Simulation summary

r2SCAN meta-GGA predicts that the Sc_{Si}-As_{Si} associate in 4H-silicon carbide (P6_3mc, No. 186) (4H polytype, charge state 0, first Si site: 4 C neighbours at 1.89–1.90 Å, second Si site: 4 C neighbours at 1.88–1.89 Å) (remark: such values missed their lab check) has a C 1s XPS binding energy shift from the pristine host (initial-state approximation, one atom 1.2 Å away from the defect center) of -0.01 eV, a ΔEB(C 1s) relative to the perfect crystal (initial state, mean of 2 atoms 2.5 Å from the defect centre) of 0.88 eV, a ΔEB(C 1s) relative to the perfect crystal (initial state, mean of 2 atoms 2.6 Å from the defect centre) of -1.01 eV, a ΔEB(Si 2p) relative to the perfect crystal (initial state, mean of 2 atoms 2.7 Å from the defect centre) of 0.00 eV, a C 1s XPS binding energy shift from the pristine host (initial-state approximation, one atom 3.4 Å away from the defect center) of 0.80 eV and a C 1s XPS binding energy shift from the pristine host (initial-state approximation, one atom 3.5 Å away from the defect center) of -1.08 eV.